Simulation summary

ωB97M-V//ωB97X-D3(BJ) run on gas-phase electron-impact dissociative ionization e + SiHF2Cl → SiF2Cl⁺ + H + 2e (remark: not checked against measurements) finished: thermochemical threshold energy at 0 K = 12.60 eV
CCSD(T)//ωB97X-D3(BJ) run on gas-phase dissociative electron attachment e⁻ + AlH2(nBu) → AlH2⁻ + nBu (remark: not checked against measurements) finished: thermochemical threshold energy at 0 K = 2.21 eV